We ran DFT (r2SCAN) on a substitutional carbon impurity at the oxygen site neighboring a substitutional gallium impurity at the aluminum site (C(O)–Ga(Al)) in sapphire (aluminium oxide) (charge -2, C1 symmetry) (remark: the structure may be metastable in r2SCAN) and found that its bond length C-Ga (at the defect) is 1.857 Å and its net spin moment is 0 μB.